Simulation summary

TlAg5Se3 (P4/mbm) by r²SCAN+rVV10 -> density 8.44 g/cm³, cohesive energy 3.10 eV/atom, states at Fermi level 0.057 per eV per atom
Sc2Be3C3 (P3m1, trigonal) by DFT (r2SCAN) -> density 3.31 g/cm³, cohesive energy 5.76 eV/atom, states at Fermi level 0.069 per eV per atom
CaCo2B2 (Fddd, orthorhombic) by DFT-PBE -> bulk modulus 148 GPa
phosphorus(V) fluoride (P6_3/mmc, hexagonal) by r²SCAN+D4 -> density 2.70 g/cm³, energy above competing phases -507 meV/atom
Pd2AgZn (P4/mmm, tetragonal) by DFT (r2SCAN) -> formation energy -0.38 eV/atom
lutetium oxyiodide (P4/nmm, tetragonal) by an optimally tuned hybrid with spin-orbit coupling -> calculated band gap 5.14 eV
strontium digermanide (P4_2/mmc, tetragonal) by DFT (r2SCAN) -> calculated band gap 0.00 eV
sodium iron double molybdate (C2/m, monoclinic) by r²SCAN+U -> net magnetic moment 0.00 μB/atom